Calculated properties

Calculations on BaTb2S4 (Pnma) with r2SCAN+rVV10 yield an average on-site harmonic force constant for barium of 78 N/m, an average on-site harmonic force constant for terbium of 137 N/m and an average on-site harmonic force constant for sulfur of 101 N/m.